Formula, Space group, System, Theory, Result
(210)-oriented Li2Sn5 surface, P4/mbm, "Li-terminated, with LiSn beneath", r²SCAN, workfunction 3.63 eV
σ-Ta2Al, P42/mnm, "(001) surface, ending in half a plane of Ta over Ta6Al5", r²SCAN, surface energy 2.48 J/m^2
(001)-oriented K2O2Pb surface, P-1, "K-terminated, with Pb beneath", r²SCAN, surface energy 0.44 J/m^2
CaV2O6, C2/m, "Cl on O's site, site 4i at 0.09 0 0.73", r2SCAN with HSE06 band edges, zero-phonon transition energy for hole capture by the q = 0 defect 2.59 eV; Franck–Condon relaxation energy on hole trapping by the 0 charge state 0.73 eV; average vibrational quantum for hole capture by a center of charge 0 84 meV; Huang–Rhys factor (lower bound) for hole capture in the 0 charge state 8.7; classical barrier ΔEb for non-radiative hole capture in the 0 charge state 1.19 eV; peak emission energy Eem for hole capture at charge 0 (if radiative) 1.86 eV